Calculated properties

Formula	Space group	Case	Method	Remark	Result
Cu4Pd5	I4/mmm	-	HSE03	-	density of states within about 0.2 eV of the Fermi energy 0.397 states/eV per atom
Ru2CoNi	R-3m	-	HSE06	-	density of states within about 0.2 eV of the Fermi energy 0.522 states/eV per atom; spin polarization near EF -6.87 %; largest on-site spin moment 2.182 μB
Pd2AgGa	P4/mmm	(110) surface, 8.2 Å film	mBEEF	doubtful	density of states within about 0.2 eV of the Fermi energy 0.306 states/eV per atom
AuCu2Sn3	P-3m1	(10-10) surface, 10.9 Å film	PBEsol	-	density of states within about 0.2 eV of the Fermi energy 0.446 states/eV per atom
Zr4BTe4	C2/m	-	HSEsol	-	density of states within about 0.2 eV of the Fermi energy 0.246 states/eV per atom
AgNiCaGe	P4/nmm	-	MS1	-	density of states within about 0.2 eV of the Fermi energy 0.616 states/eV per atom
Pd2Ti(001) surface	I4/mmm	12.9 Å thick layer	PBEsol	-	density of states within about 0.2 eV of the Fermi energy 0.908 states/eV per atom
Ag8AuPt2(100) surface	C2/m	7.0 Å thick layer	PBEsol	doubtful	density of states within about 0.2 eV of the Fermi energy 0.349 states/eV per atom
Bi2Y2Ba2S(100) surface	I4/mmm	5.2 Å thick layer	rev-vdW-DF2	-	density of states within about 0.2 eV of the Fermi energy 1.409 states/eV per atom
NbHf4N5(001) surface	I4/m	6.7 Å thick layer	PBEsol	doubtful	density of states within about 0.2 eV of the Fermi energy 0.268 states/eV per atom
AuZn4Ga	P4/mmm	(110) surface, 4.8 Å film	r²SCAN+SOC	doubtful	density of states within about 0.2 eV of the Fermi energy 0.398 states/eV per atom
HfAuIn	P-6m2	(11-20) surface, 11.7 Å film	HSE06	-	density of states within about 0.2 eV of the Fermi energy 0.474 states/eV per atom
ZnRhSr	-	film, in (100) orientation,, ≈9-Å-thick layer with the outermost Rh substituted by Ru, indices in the ordered crystal's lattice basis	rMS-RPBEl	-	density of states within about 0.2 eV of the Fermi energy 0.571 states/eV per atom; spin polarization near EF 10.07 %; largest on-site spin moment 0.583 μB
Ga2CoZr	Cmcm	-	PBEsol	-	density of states within about 0.2 eV of the Fermi energy 0.509 states/eV per atom; G_Hill 75.24 GPa; E_VRH 193.7 GPa; Poisson's ratio (Voigt–Reuss–Hill average) 0.287; longitudinal sound speed in the polycrystalline material 5.595 km s⁻¹; vt (polycrystal) 3.057 km s⁻¹
RuLaGe(100) surface	P4/nmm	12.9 Å thick layer	r2SCAN	-	density of states within about 0.2 eV of the Fermi energy 0.678 states/eV per atom
Fe3Zr2Si(10-10) surface	P63/mmc	12.8 Å thick layer	PBEsol	-	density of states within about 0.2 eV of the Fermi energy 0.769 states/eV per atom; spin polarization near EF -16.47 %; largest on-site spin moment 2.135 μB
La2Pd6Al	-	(10-10) film, about 10 Å thick (on the ordered crystal's own axes), with Y for the outermost La	r2SCAN	-	density of states within about 0.2 eV of the Fermi energy 0.392 states/eV per atom
Sc4C2F3	P-3m1	two-dimensional structure, 1 ML	r²SCAN+D3(BJ)	-	density of states within about 0.2 eV of the Fermi energy 0.300 states/eV per atom
Ca2SrBa3(110) surface	P4/mmm	9.9 Å thick layer	PBEsol	-	density of states within about 0.2 eV of the Fermi energy 1.581 states/eV per atom
vanadium tetraphosphide	-	film, in (001) orientation,, ~8 Å thick, outermost P replaced by As	PBEsol	-	density of states within about 0.2 eV of the Fermi energy 0.495 states/eV per atom
Sc4CP2(010) surface	Pbam	5.2 Å thick layer	vdW-DF3-opt2	-	density of states within about 0.2 eV of the Fermi energy 1.127 states/eV per atom
InAuPd4(100) surface	C2/m	8.4 Å thick layer	LDA	-	density of states within about 0.2 eV of the Fermi energy 0.790 states/eV per atom
TaRb2F2Br4(110) surface	C2/m	5.9 Å thick layer	PBEsol	-	density of states within about 0.2 eV of the Fermi energy 0.542 states/eV per atom
BiSn2Au6(001) surface	C2/c	3.5 Å thick layer	HSE06	-	density of states within about 0.2 eV of the Fermi energy 0.404 states/eV per atom
Ag2SnSe3	Imm2	(010) surface, 12.6 Å film	PBEsol	-	density of states within about 0.2 eV of the Fermi energy 0.084 states/eV per atom
AlGa2Pd4Ca(10-10) surface	R-3m	6.2 Å thick layer	HSE06	-	density of states within about 0.2 eV of the Fermi energy 0.382 states/eV per atom
CrNb3(110) surface	Fm-3m	4.5 Å thick layer	r2SCAN	-	density of states within about 0.2 eV of the Fermi energy 1.482 states/eV per atom
In5Ag	-	film, in (110) orientation,, ~9 Å thick, outermost In replaced by Ga	vdW-DF2	-	density of states within about 0.2 eV of the Fermi energy 0.409 states/eV per atom
Cr8Ru5	-	(10-11) film, about 8 Å thick	LDA	-	density of states within about 0.2 eV of the Fermi energy 1.242 states/eV per atom
SnPdZr(001) surface	Pnma	11.8 Å thick layer	PBEsol	-	density of states within about 0.2 eV of the Fermi energy 0.788 states/eV per atom
Al2CoRh(110) surface	Fm-3m	12.3 Å thick layer	HSE06	-	density of states within about 0.2 eV of the Fermi energy 0.251 states/eV per atom
Ba2IrNiZn6	R-3m	-	PBEsol	-	density of states within about 0.2 eV of the Fermi energy 0.446 states/eV per atom